First-principles data

Q: What does vdW-DF-C09 give for YAl7N8 (P4/mmm) (at 4.5 GPa) (remark: doubtful: the gap is so narrow that the bands may be crossed or inverted)?
A: The theoretical minimum direct band gap is 0.212 eV.

Q: What does HSE06@PBE give for In3GaSe4 (P3m1) (-2% biaxial strain in the (0001) plane)?
A: The theoretical minimum direct band gap is 1.400 eV.

Q: What does HSE06 hybrid DFT give for InGaAlN$_{3}$ (Imm2, #44)?
A: The theoretical minimum direct band gap is 2.346 eV.

Task: estimate the HSE06@PBE result for ordered Sn$_{0.2}$Si$_{0.8}$C (P3m1, #156) (uniaxial [0001] strain of -1%).
Answer: theoretical minimum direct band gap 3.596 eV

Task: estimate the PBE0@PBE result for Cs$_{2}$LiLaBr$_{6}$ (cesium lanthanum lithium bromide) (Fm-3m, #225) (same cell size and shape as Cs$_{2}$LiLaCl$_{6}$).
Answer: theoretical minimum direct band gap 6.152 eV

Task: estimate the DFT (PBE) result for ScSn2BiO6 (Imm2) (at 4 GPa).
Answer: theoretical minimum direct band gap 0.972 eV

Q: What does HSE06@PBE give for GeSi$_{2}$N$_{4}$ (Pm, #6)?
A: The theoretical minimum direct band gap is 5.293 eV.

Task: estimate the r2SCAN meta-GGA result for HfGe3O8 (P-42m).
Answer: theoretical minimum direct band gap 2.595 eV